Simulation summary

Task: estimate the r2SCAN meta-GGA result for delafossite CuAlO$_2$ [No. 166] ((10$\bar{1}$0) plane strained biaxially by +1%).
Answer: energy relative to the unstrained cell 3.021 meV/atom and mean in-plane stress, positive in tension 4.799 GPa

Q: What does HSE06 hybrid DFT give for Al3PSb2 [Imm2]?
A: The calculated band gap is 1.52 eV.

Q: What does HSE06 hybrid DFT give for CaAg$_2$Se$_2$ [No. 164]?
A: The calculated band gap is 1.52 eV.

Q: What does HSE06 hybrid DFT give for RhPtZnSn [Pmmm] (remark: doubtful)?
A: The mean Fermi velocity is 10.90 10⁵ m/s.

Q: What does r2SCAN meta-GGA give for Rb2CsIrCl6 [I4/m]?
A: The volume is 32.6 Å³ per atom.

Task: estimate the rVV10 result for Sb2OSe2 [C2/m].
Answer: shear modulus (Hill average) 15.72 GPa, Young's modulus (Hill average) 39.91 GPa and Poisson's ratio (Hill average) 0.270

Q: What does r2SCAN+D3(BJ) give for Sn2SSeTe2 [P3m1] ((0001) plane strained biaxially by +2%)?
A: The lattice constant a is 4.018 Å, the lattice constant c is 12.19 Å, the density is 5.880 g/cm³, the mean distance to the nearest neighbour is 2.798 Å, the shortest distance from S to its first shell of neighbours is 2.701 Å and the longest distance from S to its first shell of neighbours is 2.701 Å.

Task: estimate the HISS result for Ga$_2$Al$_5$P$_4$As$_3$ [No. 160].
Answer: calculated smallest direct gap 2.606 eV

Q: What does HSE06 hybrid DFT give for BaMg3La2 [P4/mmm] (-3% uniaxial strain along [110])?
A: The lowest optical phonon at the zone centre (negative if imaginary) is 55.12 cm⁻¹.

Q: What does PBEsol+D3(BJ) give for MgBi$_4$O$_8$ [No. 2]?
A: The calculated band gap is 0.81 eV.

Q: What does HSE06 hybrid DFT give for Cd$_2$HgBeS$_4$ [No. 160]?
A: The electron effective mass is 0.18 electron masses.

Q: What does HSE06 hybrid DFT give for Ba2SrPbPt2O6 [Cm] (+0.8% biaxial strain in the (010) plane)?
A: The lowest optical phonon at the zone centre (negative if imaginary) is 24.16 cm⁻¹.